Computed values

At the r2SCAN+rVV10 level, L12 Pd<sub>3</sub>Au (space group Pm-3m, cubic) shows a net magnetization of 0.18 Bohr magnetons per atom.